Calculated properties

[r²SCAN+D3(BJ)] C4H4Cl2 (space group P-1, triclinic), at 1.5 GPa: effective mass of electrons = 0.99 m_0
[HSE06] tetragonal scheelite LuNbO4 (remark: doubtful): effective mass of electrons = 2.14 m_0